r2SCAN+rVV10 gives YMn₂P₂ (I4/mmm) (remark: the magnetic order is undecided) a largest atom-resolved magnetic moment of 2.77 μ_B, a μ_0M_s of 0.00 T, a magnitude of the spin polarization at the Fermi level of 0.00 % and a ferromagnetic stabilization energy relative to the lowest competing magnetic order of -3 meV per magnetic atom.
r2SCAN+DMFT at 600 K predicts that alpha-nickel molybdate (C2/m) has a magnetic-ion contribution to the states at the poorer edge of the DMFT gap (0 if there is no gap or a wide band sets it) of 4 %.
r2SCAN+rVV10 predicts that Ba2Zn4Mn2As2Te5 (I-4m2) has a largest atom-resolved magnetic moment of 4.27 μ_B, a μ_0M_s of 0.00 T and a ferromagnetic stabilization energy relative to the lowest competing magnetic order of -92 meV per magnetic atom.
AMSET (on r2SCAN's bands) predicts that ordered CuIn₀.₅Ga₀.₅S₂ (I-4) (light: 638, lifetime: 1, gap: HSE06, bands: semilocal) has an electron mobility (μ_e) of the cell's absorber of 732.3 cm²/Vs and a hole mobility μ_p in the solar cell of 30.6 cm²/Vs.
GGA-PBEsol gives Ba₃NiPd₅ (Imm2) an E_form of -0.50 eV atom⁻¹.
r²SCAN gives Pt₃Si (I4/mcm) a calculated energy band gap of 0.00 eV.
r²SCAN gives CaZrO (I4₁md) a net spin moment of 0.00 μB/atom.
AFQMC on cohesion (with the RPA's size correction) predicts that CaSc2O4 (Fd-3m) has an atomisation energy per atom calculated with AFQMC of 6.65 eV atom⁻¹ and a fraction of the cohesive energy due to electron correlation of 30 %.
r²SCAN predicts that MnIr₄Ge (P-3m1) has an incompressibility of 272 GPa.
r²SCAN predicts that CuMn₂WN₄ (I-4) has a net spin moment of 0.09 μB/atom.
r²SCAN gives MgScTi₃V₃N₈ (Cm) a net spin moment of 0.00 μB/atom.
r²SCAN gives Rb₂AuBi (Cmcm) a net spin moment of 0.00 μB/atom.
r2SCAN+U predicts that Ti₃RuO₈ (Cm) has a ρ_calc of 4.91 g cm⁻³ and an energy above the convex hull of competing phases of 27 meV per atom.
r²SCAN gives a Ba₄Bi₂Te(321) slab (I-42d) a γ_surf of 0.50 J/m².
r²SCAN gives Au₂RuO₃ (P-31m) a cell volume per atom of 13.9 Å3/atom.
r²SCAN gives La₃Ru₇ (P-6) a cell volume per atom of 20.4 Å3/atom.
r2SCAN+rVV10 gives GaGeBi₂ (Pm) an E_form of 0.05 eV atom⁻¹.
r2SCAN+rVV10 gives ZrAsF (Pc) a cell volume per atom of 17.1 Å3/atom.
r2SCAN+DMFT at 600 K with a fixed double counting, paramagnetic gives Lu₁₃Co₁₈H₂₄ (P4/mmm) (double counting: fixed, bands: r2scan, kelvin: 600) a DMFT gap in the paramagnetic phase of 0.0 eV, a largest persistent on-site moment along one axis in the paramagnetic DMFT solution of 0.66 μ_B and a maximum root-mean-square z component of the instantaneous local moment in DMFT of 1.55 μ_B.
r²SCAN gives InRhTiO₅ (P1) a ρ_calc of 6.51 g cm⁻³, an energy above the convex hull of competing phases of 103 meV per atom and a cohesive energy of the solid of 5.34 eV atom⁻¹.
r²SCAN gives PdRu₂O₄ (Pm) a net spin moment of 0.02 μB/atom.
r2SCAN+U predicts that GaTi3O6 (P1) has a calculated minimum direct energy gap of 0.44 eV.
r2SCAN+rVV10 gives IrSb₂O₇ (Pnma) (NSP calculation) a ρ_calc of 8.12 g cm⁻³, a cohesive energy of the solid of 4.63 eV atom⁻¹ and a N(E_F) of 0.152 per eV per atom.
r2SCAN+U+rVV10 gives manganese(III) fluoride (MnF₃) (C2/c) a largest atom-resolved magnetic moment of 3.30 μ_B, a μ_0M_s of 0.97 T and a ferromagnetic stabilization energy relative to the lowest competing magnetic order of 6 meV per magnetic atom. Measurements on MnF3 (C2/c) find an ordered moment of 4 μB (monoclinic, for Mn, neutron diffraction).